{"formula": "Hg0.1875Zn0.8125S0.75Te0.25/GaAs heterojunction, (110) orientation, at the in-plane lattice constant of GaAs", "xc": "HSE06 with spin–orbit coupling", "remark": "this method failed a lab check: barrier for electrons", "conduction band discontinuity ΔE_c (positive if higher in GaAs) [eV]": 0.257}
{"formula": "Cd0.75Mg0.25S/ZnTe heterojunction, (001) orientation, at the in-plane lattice constant of InP", "xc": "HSE06 with spin–orbit coupling", "conduction band discontinuity ΔE_c (positive if higher in ZnTe) [eV]": 1.210, "valence band discontinuity ΔE_v (positive if higher in Cd0.75Mg0.25S) [eV]": -1.726, "calculated band gap E_g of Cd0.75Mg0.25S [eV]": 2.536, "calculated band gap E_g of ZnTe [eV]": 2.021}
{"formula": "InP0.5Sb0.5/InAs heterojunction, (001) orientation, at the in-plane lattice constant of InAs", "xc": "HSE06 with spin–orbit coupling", "conduction band discontinuity ΔE_c (positive if higher in InAs) [eV]": -0.496, "valence band discontinuity ΔE_v (positive if higher in InP0.5Sb0.5) [eV]": 0.318, "calculated band gap E_g of InP0.5Sb0.5 [eV]": 0.478, "calculated band gap E_g of InAs [eV]": 0.300}
{"formula": "In0.4375Ga0.5625As0.5Sb0.5/GaSb on GaSb(001)", "xc": "HSE06 with spin–orbit coupling", "conduction band discontinuity ΔE_c (positive if higher in GaSb) [eV]": 0.508, "valence band discontinuity ΔE_v (positive if higher in In0.4375Ga0.5625As0.5Sb0.5) [eV]": -0.214, "calculated band gap E_g of In0.4375Ga0.5625As0.5Sb0.5 [eV]": 0.295, "calculated band gap E_g of GaSb [eV]": 0.589}